r2SCAN meta-GGA predicts that BiRuS (space group Pc) has a magnetic moment of 0.00 μB/atom.